First-principles data

Hf2NbO8Zr [No. 25], +0.75% uniaxial strain along [100] by GGA-PBE -> longest distance from Nb to its first shell of neighbours 2.056 Å, mean transverse strain -0.247 %
NbWMo [Fmm2] by GGA-PBEsol -> longest distance from Nb to its first shell of neighbours 2.787 Å
FNbP [No. 65], -1.2% uniaxial strain along [010] by GGA-PBEsol -> longest distance from Nb to its first shell of neighbours 2.163 Å, mean transverse strain 0.283 %
Ge2NbSi6Ti2Zr [No. 21], -1.6% biaxial strain in the (010) plane by GGA-PBEsol -> longest distance from Nb to its first shell of neighbours 2.743 Å, strain normal to the (010) plane 0.678 %
MoNb3O8 [No. 65], -1% biaxial strain in the (100) plane by r²SCAN -> longest distance from Nb to its first shell of neighbours 2.107 Å, strain normal to the (100) plane 0.547 %
N5Nb3Ti2 [No. 12], +1% uniaxial strain along [100] by r²SCAN -> longest distance from Nb to its first shell of neighbours 2.225 Å, mean transverse strain -0.282 %
NbWO4 [P21/c], at 2 GPa by GGA-PBE -> longest distance from Nb to its first shell of neighbours 2.112 Å, change in volume -0.754 %
AsNb2P [No. 9], +0.8% biaxial strain in the (001) plane by r²SCAN -> longest distance from Nb to its first shell of neighbours 2.651 Å, strain normal to the (001) plane -0.856 %
niobium pentoxide (Nb2O5) [No. 55], +1% uniaxial strain along [010] by r²SCAN -> longest distance from Nb to its first shell of neighbours 2.098 Å, mean transverse strain -0.780 %
baddeleyite-type NNbO, +3% biaxial strain in the (001) plane by GGA-PBEsol -> longest distance from Nb to its first shell of neighbours 2.237 Å, strain normal to the (001) plane -2.158 %
N5Nb3V2 [No. 38], +2% biaxial strain in the (100) plane by GGA-PBEsol -> longest distance from Nb to its first shell of neighbours 2.206 Å, strain normal to the (100) plane -0.619 %
MoNb3S8 [No. 8], -1.2% biaxial strain in the (100) plane by PBE+D3(BJ) -> longest distance from Nb to its first shell of neighbours 2.471 Å, strain normal to the (100) plane 0.430 %
HfZrNb2O8 [P2/m], -1.6% uniaxial strain along [001] by GGA-PBE -> longest distance from Nb to its first shell of neighbours 2.192 Å, mean transverse strain 0.642 %
NbO10Ta3 [No. 38], +1% uniaxial strain along [100] by GGA-PBEsol -> longest distance from Nb to its first shell of neighbours 1.997 Å, mean transverse strain -0.093 %
Nb3O8Ti [No. 10], +1.5% uniaxial strain along [001] by GGA-PBEsol -> longest distance from Nb to its first shell of neighbours 2.063 Å, mean transverse strain -0.620 %
NbO4V [No. 65], +1.6% biaxial strain in the (001) plane by GGA-PBEsol -> longest distance from Nb to its first shell of neighbours 2.020 Å, strain normal to the (001) plane -1.393 %